Relaxed structures from a DFT study of atomic Si adsorbed on Ir(100)

They can include metastable forms and reference structures, such as a clean host or a free molecule. Learned potentials proposed many of the starting structures, and made any amorphous part.

A slab (Ir80Si), relaxed in rev-vdW-DF2 with the first 48 atoms held:
81
Lattice="10.9144 0 0 0 10.9144 0 0 0 22.5" pbc="T T F"
Ir 0 0 6
Ir 2.729 0 6
Ir 5.457 0 6
Ir 8.186 0 6
Ir 0 2.729 6
Ir 2.729 2.729 6
Ir 5.457 2.729 6
Ir 8.186 2.729 6
Ir 0 5.457 6
Ir 2.729 5.457 6
Ir 5.457 5.457 6
Ir 8.186 5.457 6
Ir 0 8.186 6
Ir 2.729 8.186 6
Ir 5.457 8.186 6
Ir 8.186 8.186 6
Ir 1.364 1.364 7.929
Ir 4.093 1.364 7.929
Ir 6.822 1.364 7.929
Ir 9.55 1.364 7.929
Ir 1.364 4.093 7.929
Ir 4.093 4.093 7.929
Ir 6.822 4.093 7.929
Ir 9.55 4.093 7.929
Ir 1.364 6.822 7.929
Ir 4.093 6.822 7.929
Ir 6.822 6.822 7.929
Ir 9.55 6.822 7.929
Ir 1.364 9.55 7.929
Ir 4.093 9.55 7.929
Ir 6.822 9.55 7.929
Ir 9.55 9.55 7.929
Ir 0 0 9.859
Ir 2.729 0 9.859
Ir 5.457 0 9.859
Ir 8.186 0 9.859
Ir 0 2.729 9.859
Ir 2.729 2.729 9.859
Ir 5.457 2.729 9.859
Ir 8.186 2.729 9.859
Ir 0 5.457 9.859
Ir 2.729 5.457 9.859
Ir 5.457 5.457 9.859
Ir 8.186 5.457 9.859
Ir 0 8.186 9.859
Ir 2.729 8.186 9.859
Ir 5.457 8.186 9.859
Ir 8.186 8.186 9.859
Ir 1.364 1.365 11.817
Ir 4.093 1.365 11.815
Ir 6.822 1.364 11.817
Ir 9.55 1.365 11.819
Ir 1.373 4.084 11.803
Ir 4.093 4.094 11.817
Ir 6.813 4.084 11.803
Ir 9.55 4.097 11.827
Ir 1.361 6.822 11.827
Ir 4.093 6.822 11.819
Ir 6.825 6.822 11.827
Ir 9.55 6.822 11.827
Ir 9.55 9.547 11.827
Ir 1.373 9.559 11.803
Ir 4.093 9.55 11.817
Ir 6.813 9.559 11.803
Ir 0.005 0.008 13.638
Ir 2.729 0.001 13.637
Ir 5.456 0.001 13.637
Ir 8.181 0.008 13.637
Ir 0.005 2.721 13.637
Ir 2.73 2.728 13.637
Ir 5.456 2.728 13.637
Ir 8.181 2.721 13.637
Ir 2.736 5.453 13.637
Ir 5.45 5.453 13.637
Ir 2.736 8.19 13.637
Ir 5.45 8.19 13.638
Ir 0.028 5.43 13.697
Ir 8.159 5.43 13.697
Ir 0.028 8.213 13.697
Ir 8.159 8.213 13.697
Si 9.55 6.822 15.083
